Calculated properties

When a (1 0 2) slab of AlPrLi2O4 [I-42m] is calculated with DFT (r2SCAN), the surface energy is 1.31 J/m2.
We ran DFT (r2SCAN) on a (1 0 0) slab of CuRh2Fe [Fm-3m] and found that its surface energy is 2.30 J/m2.
When a (0 0 1) slab of ordered BaHf0.5Zr0.5N2 [Pmma] is calculated with DFT (r2SCAN), the surface energy is 0.59 J/m2.
When the (111) surface of BiSc3S6 [Ia-3] is calculated with DFT (r2SCAN), the surface energy is 0.42 J/m2.